At the r2SCAN level, ScAuAs2O7 (C2) shows an average volume per atom of 13 Å^3/atom.

At the HSE06 level, SnBaP2Se8 (P-3) shows a calculated electronic band gap of 0.6 eV.